{"formula": "Rb2KInBr4", "sg": "P2/m, No. 10", "case": "under uniaxial strain of +2% in the [001] direction, other dimensions fixed", "xc": "sX-LDA", "computed bandgap [eV]": 3.46}
{"formula": "Ba2SrPbSe4", "sg": "P2/m", "case": "+1.5% biaxial strain in the (001) plane", "xc": "r2SCAN", "energy difference ΔE with respect to the unstrained lattice [meV per atom]": 3.039, "average in-plane stress (tensile positive) [GPa]": 0.961}